GaBP2 (P-4m2) by DFT (LDA) → C33 239.2 GPa, C44 105.2 GPa, ν_VRH 0.208, hardness (Vickers, empirical estimate) 13.36 GPa, polycrystalline P-wave velocity 7.854 km s⁻¹, aggregate shear-wave velocity V_S 4.768 km s⁻¹
TiWAu (P3̄m1) by DFT-PBEsol → C33 313.0 GPa, C44 63.26 GPa, direction-averaged ω_p 3.616 eV, intraband plasma frequency ω_p (E ∥ ab) 3.152 eV, free-carrier plasma energy in the c direction 4.400 eV, directionally averaged resistivity–mean free path product 12.73 10⁻¹⁶ Ω m²